GGA-PBEsol run on Fe5Pt4Ni (Pmmm), +2.4% biaxial strain in the (001) plane finished: density of states within about 0.2 eV of the Fermi energy = 0.677 states/eV per atom, spin polarisation of the electronic states near the Fermi level = -38.81 %, maximum site-projected spin moment = 2.933 Bohr magnetons, E(ε) − E(0) = 20.78 meV atom⁻¹, average in-plane normal stress (+ tensile, − compressive) = 10.21 GPa
HISS run on Ti2Se3 (No. 166), -1% [11-20] uniaxial strain finished: calculated energy band gap = 0.00 eV